- SnHfSi2O8 (#1): MS2 (remark: doubtful: it includes the strain energy of another functional's geometry) formation energy from the elements -2.6 eV atom⁻¹
- β-InSe (P63/mmc), sheet, 1 layer: PET-OMAD-S+D3(BJ) (machine-learned potential) formation energy from the elements -0.3 eV atom⁻¹